First-principles data

amorphous In-Zn-O with In:Zn = 1:3, O atom (bonded to 1 In and 3 Zn; 3.06 Å from the defect) at an O vacancy holding one H (charge -1; as H on metal; the missing O was bonded to 1 In and 3 Zn; nearest metals Zn at 1.5 Å, Zn at 1.9 Å, In at 2.2 Å, Zn at 2.7 Å and Zn at 2.9 Å); LAK on r²SCAN geometries (remark: such values missed their lab check; a learned potential made the glass; it may ionize in a larger cell; metals trap two of the electrons, and in HSE06 such forms are almost never as stable as charge +1); ¹⁷O C_Q -2.90 MHz
amorphous multicomponent oxide with In, Ga and Zn cations in a mole ratio of 1:4:1, O atom (bonded to 3 Ga at 1.89 to 1.90 Å), pristine, quenched model 5; r²SCAN with semicore states (remark: such values missed their lab check; a learned potential made the glass); ¹⁷O C_Q 6.03 MHz
amorphous multicomponent oxide with In, Ga and Zn cations in a mole ratio of 2:3:1, O atom (bonded to 2 In and 1 Ga at 1.84 to 2.13 Å), pristine, quenched model 8; LAK on r²SCAN geometries (remark: such values missed their lab check; a learned potential made the glass); ¹⁷O C_Q 5.80 MHz
amorphous Ga-Zn-O with Ga:Zn = 2:1, O atom (bonded to 2 Ga and 2 Zn; 3.70 Å from the defect) at an O vacancy holding one H (charge -1; as H on metal; the missing O was bonded to 2 Ga and 1 Zn; nearest metals Ga at 1.6 Å, Zn at 1.8 Å, Ga at 3.1 Å, Zn at 3.4 Å and Ga at 3.5 Å); HSE06 on r²SCAN geometries (remark: such values missed their lab check; a learned potential made the glass; metals trap two of the electrons); ¹⁷O C_Q -2.63 MHz
amorphous In-Zn-O with In:Zn = 5:1, O atom (bonded to 3 In and 1 Zn; 3.34 Å from the defect) at interstitial H (charge +1; as a hydroxyl; nearest metals In at 2.6 Å, In at 2.8 Å, In at 2.9 Å, In at 2.9 Å and In at 3.1 Å); r²SCAN (remark: such values missed their lab check; a learned potential made the glass; the sign means little, as η is near 1); ¹⁷O C_Q 1.07 MHz; asymmetry parameter η of the electric field gradient tensor 0.96
amorphous In-Zn-O with In:Zn = 1:5, O atom (bonded to 2 In and 2 Zn at 1.98 to 2.29 Å), pristine, quenched model 5; LAK on r²SCAN geometries (remark: such values missed their lab check; a learned potential made the glass); ¹⁷O C_Q -2.67 MHz
amorphous Ga-Zn-O with Ga:Zn = 1:2, O atom (bonded to 2 Ga and 1 Zn; 3.09 Å from the defect) at interstitial H (charge -1; as H on metal; nearest metals Ga at 1.6 Å, Ga at 2.4 Å, Zn at 3.0 Å, Zn at 3.2 Å and Zn at 3.3 Å); r²SCAN (remark: such values missed their lab check; a learned potential made the glass; usually not the lowest form at this charge; includes a lasting rearrangement of the glass); ¹⁷O C_Q 5.82 MHz; asymmetry parameter η of the electric field gradient tensor 0.29
amorphous multicomponent oxide with In, Ga and Zn cations in a mole ratio of 5:1:3, O atom (bonded to 1 In, 1 Ga and 2 Zn at 1.88 to 2.25 Å), pristine, quenched model 6; LAK on r²SCAN geometries (remark: such values missed their lab check; a learned potential made the glass); ¹⁷O C_Q -2.57 MHz
amorphous multicomponent oxide with In, Ga and Zn cations in a mole ratio of 1:1:2, O atom (bonded to 2 In and 2 Zn; 3.09 Å from the defect) at an O vacancy holding one H (charge -1; as H on metal; the missing O was bonded to 1 In and 3 Zn; nearest metals Zn at 1.7 Å, In at 1.8 Å, Zn at 2.2 Å, Zn at 2.5 Å and Zn at 3.5 Å); r²SCAN (remark: such values missed their lab check; a learned potential made the glass; it may ionize in a larger cell; metals trap two of the electrons, and in HSE06 such forms are almost never as stable as charge +1); ¹⁷O C_Q -2.71 MHz; asymmetry parameter η of the electric field gradient tensor 0.73
amorphous Ga-Zn-O with Ga:Zn = 5:1, O atom (bonded to 2 Ga and 1 Zn at 1.82 to 1.93 Å), pristine, quenched model 4; r²SCAN with semicore states (remark: such values missed their lab check; a learned potential made the glass); ¹⁷O C_Q 5.77 MHz
a-InGaZnO4 cooled at a rate of 3 × 10¹² K/s, O atom (bonded to 2 In and 2 Ga; 2.84 Å from the defect) at an O vacancy with one H 2.9 Å away (charge -1; as H on metal; the missing O was bonded to 3 In; the metals nearest to the vacant site are In at 1.9 Å, In at 1.9 Å, In at 2.0 Å, Zn at 2.9 Å and Ga at 3.5 Å); LAK on r²SCAN geometries (remark: such values missed their lab check; a learned potential made the glass; metals trap two of the electrons, and in HSE06 such forms are almost never as stable as charge +1; includes a lasting rearrangement of the glass); ¹⁷O C_Q -3.70 MHz
amorphous In-Zn-O with In:Zn = 2:1, O atom (bonded to 2 In and 2 Zn; 2.84 Å from the defect) at interstitial H (charge -1; as H on metal; nearest metals In at 1.9 Å, In at 2.0 Å, In at 2.2 Å, In at 3.0 Å and Zn at 3.3 Å); HSE06 on r²SCAN geometries (remark: such values missed their lab check; a learned potential made the glass; usually not the lowest form at this charge; includes a lasting rearrangement of the glass); ¹⁷O C_Q 1.90 MHz
amorphous In-Ga oxide (In:Ga = 1:5), O atom (bonded to 1 In and 2 Ga; 3.64 Å from the defect) at an O vacancy holding two H (charge +2; as one H on metal and a hydroxyl; the missing O was bonded to 3 Ga; nearest metals Ga at 1.8 Å, Ga at 2.1 Å, Ga at 2.1 Å, Ga at 3.1 Å and Ga at 3.6 Å); HSE06 on r²SCAN geometries (remark: such values missed their lab check; a learned potential made the glass); ¹⁷O C_Q 5.82 MHz
amorphous multicomponent oxide with In, Ga and Zn cations in a mole ratio of 1:1:4, O atom (bonded to 1 Ga and 3 Zn at 1.83 to 2.39 Å), pristine, quenched model 5; r²SCAN with semicore states (remark: such values missed their lab check; a learned potential made the glass; the sign means little, as η is near 1); ¹⁷O C_Q -3.58 MHz
non-crystalline Ga2O3, O atom (bonded to 3 Ga; 3.44 Å from the defect) at interstitial H (charge -1; as H on metal; nearest metals Ga at 1.5 Å, Ga at 2.5 Å, Ga at 2.8 Å, Ga at 3.0 Å and Ga at 3.2 Å); HSE06 on r²SCAN geometries (remark: such values missed their lab check; a learned potential made the glass; usually not the lowest form at this charge; includes a lasting rearrangement of the glass); ¹⁷O C_Q 5.64 MHz
amorphous multicomponent oxide with In, Ga and Zn cations in a mole ratio of 2:1:3, O atom (bonded to 1 In and 3 Zn; 3.16 Å from the defect) at interstitial H (charge +1; as a hydroxyl; nearest metals Zn at 2.3 Å, Zn at 2.5 Å, Zn at 2.5 Å, Zn at 2.6 Å and Ga at 2.8 Å); LAK on r²SCAN geometries (remark: such values missed their lab check; a learned potential made the glass); ¹⁷O C_Q -1.72 MHz
amorphous multicomponent oxide with In, Ga and Zn cations in a mole ratio of 3:2:1, O atom (bonded to 3 In and 1 Ga; 2.86 Å from the defect) at an O vacancy holding one H (charge +1; as H on metal; the missing O was bonded to 3 In and 1 Ga; nearest metals In at 2.1 Å, In at 2.3 Å, In at 2.3 Å, Ga at 2.4 Å and Ga at 3.7 Å); r²SCAN (remark: such values missed their lab check; a learned potential made the glass); ¹⁷O C_Q -1.65 MHz; asymmetry parameter η of the electric field gradient tensor 0.68
amorphous multicomponent oxide with In, Ga and Zn cations in a mole ratio of 2:1:1, O atom (neighbours Ga at 1.84 Å (which has 4 O), Zn at 1.88 Å (4 O), In at 2.23 Å (4 O); 3.18 Å from the defect) at an O vacancy holding one H (charge -1; as H on metal; the missing O was bonded to 2 In and 1 Ga; nearest metals In at 2.0 Å, In at 2.1 Å, Ga at 2.1 Å, Zn at 2.7 Å and Zn at 3.2 Å); HSE06 on r²SCAN geometries (remark: such values missed their lab check; a learned potential made the glass; it may ionize in a larger cell; metals trap two of the electrons, and in HSE06 such forms are almost never as stable as charge +1); ¹⁷O C_Q 4.39 MHz; asymmetry parameter η of the electric field gradient tensor 0.89
amorphous multicomponent oxide with In, Ga and Zn cations in a mole ratio of 1:2:1, O atom (bonded to 1 In, 1 Ga and 1 Zn; 3.90 Å from the defect) at interstitial H (charge +1; as a hydroxyl; nearest metals Ga at 2.4 Å, Ga at 2.5 Å, In at 2.6 Å, Ga at 2.7 Å and In at 3.0 Å); HSE06 on r²SCAN geometries (remark: such values missed their lab check; a learned potential made the glass); ¹⁷O C_Q 5.07 MHz
amorphous multicomponent oxide with In, Ga and Zn cations in a mole ratio of 3:1:1, O atom (neighbours Zn at 1.95 Å (which has 4 O), In at 2.11 Å (5 O), In at 2.15 Å (6 O), In at 2.20 Å (6 O); 2.27 Å from the defect) at an O vacancy with one H 3.9 Å away (charge +1; as H on metal; the missing O was bonded to 1 In and 3 Zn; the metals nearest to the vacant site are Zn at 2.0 Å, Zn at 2.1 Å, Zn at 2.4 Å, In at 2.5 Å and In at 3.0 Å); r²SCAN (remark: such values missed their lab check; a learned potential made the glass; the sign means little, as η is near 1); ¹⁷O C_Q 1.93 MHz; asymmetry parameter η of the electric field gradient tensor 1
amorphous Ga-Zn-O with Ga:Zn = 1:5, O atom (bonded to 2 Ga and 2 Zn at 1.87 to 2.21 Å), pristine, quenched model 6; r²SCAN with semicore states (remark: such values missed their lab check; a learned potential made the glass); ¹⁷O C_Q -1.92 MHz
amorphous In-Zn-O with In:Zn = 1:2, O atom (bonded to 1 In and 3 Zn; 3.12 Å from the defect) at an O vacancy holding two H (charge 0; as two H on metals; the missing O was bonded to 2 In and 2 Zn; nearest metals Zn at 1.9 Å, In at 2.4 Å, Zn at 2.6 Å, In at 2.8 Å and Zn at 3.0 Å); LAK on r²SCAN geometries (remark: such values missed their lab check; a learned potential made the glass); ¹⁷O C_Q -2.97 MHz
amorphous In-Ga-O with In:Ga = 1:1, O atom (bonded to 2 In and 1 Ga at 1.84 to 2.06 Å), pristine, quenched model 5; r²SCAN with semicore states (remark: such values missed their lab check; a learned potential made the glass); ¹⁷O C_Q 5.10 MHz
amorphous In-Ga-O with In:Ga = 2:1, O atom (bonded to 4 In at 2.11 to 2.18 Å) (the lower in coupling of 2 such), pristine, quenched model 5; r²SCAN with semicore states (remark: such values missed their lab check; a learned potential made the glass); ¹⁷O C_Q 1.97 MHz
amorphous In-Ga-O with In:Ga = 1:2, O atom (bonded to 2 In and 2 Ga; 3.52 Å from the defect) at an O vacancy holding one H (charge -1; as H on metal; the missing O was bonded to 1 In and 2 Ga; nearest metals Ga at 1.7 Å, Ga at 1.9 Å, In at 2.2 Å, In at 3.2 Å and Ga at 3.5 Å); HSE06 on r²SCAN geometries (remark: such values missed their lab check; a learned potential made the glass; the structure isn't a minimum in HSE06; metals trap two of the electrons, and in HSE06 such forms are almost never as stable as charge +1; the sign means little, as η is near 1); ¹⁷O C_Q -3.01 MHz
amorphous Ga-Zn-O with Ga:Zn = 1:1, O atom (bonded to 3 Ga; 2.95 Å from the defect) at an O vacancy (charge +2; the missing O was bonded to 2 Ga and 1 Zn; nearest metals Ga at 1.9 Å, Zn at 2.0 Å, Ga at 2.7 Å, Ga at 3.3 Å and Zn at 3.4 Å); LAK on r²SCAN geometries (remark: such values missed their lab check; a learned potential made the glass); ¹⁷O C_Q 5.50 MHz
amorphous multicomponent oxide with In, Ga and Zn cations in a mole ratio of 4:1:1, O atom (bonded to 3 In and 1 Zn; to 4 In and 1 Zn without the defect; 2.87 Å from the defect) at an O vacancy holding one H (charge -1; as H on metal; the missing O was bonded to 4 In; nearest metals In at 1.6 Å, In at 2.0 Å, In at 2.3 Å, In at 2.7 Å and In at 3.8 Å); HSE06 on r²SCAN geometries (remark: such values missed their lab check; a learned potential made the glass; it may ionize in a larger cell; metals trap two of the electrons, and in HSE06 such forms are almost never as stable as charge +1); ¹⁷O C_Q 0.64 MHz
amorphous In-Ga-Zn oxide (In:Ga:Zn = 1:3:2), O atom (bonded to 2 Ga and 1 Zn; 3.69 Å from the defect) at an O vacancy (charge +2; the missing O was bonded to 1 In, 2 Ga and 1 Zn; nearest metals In at 2.0 Å, Ga at 2.3 Å, Zn at 2.4 Å, Ga at 2.4 Å and In at 2.7 Å); HSE06 on r²SCAN geometries (remark: such values missed their lab check; a learned potential made the glass; includes a lasting rearrangement of the glass); ¹⁷O C_Q -4.87 MHz
amorphous multicomponent oxide with In, Ga and Zn cations in a mole ratio of 10:1:1, O atom (bonded to 3 In; 2.76 Å from the defect) at interstitial H (charge +1; as a hydroxyl; nearest metals In at 2.7 Å, In at 2.7 Å, In at 2.7 Å, In at 3.2 Å and In at 3.2 Å); r²SCAN (remark: such values missed their lab check; a learned potential made the glass; the structure isn't a minimum in HSE06); ¹⁷O C_Q 4.53 MHz; asymmetry parameter η of the electric field gradient tensor 0.67
amorphous In-Ga-O with In:Ga = 3:1, O atom (bonded to 3 In; 3.89 Å from the defect) at an O vacancy (charge 0; the missing O was bonded to 3 In and 1 Ga; nearest metals In at 1.8 Å, In at 2.0 Å, Ga at 2.1 Å, In at 2.7 Å and Ga at 3.7 Å); HSE06 on r²SCAN geometries (remark: such values missed their lab check; a learned potential made the glass; it may ionize in a larger cell); ¹⁷O C_Q 5.21 MHz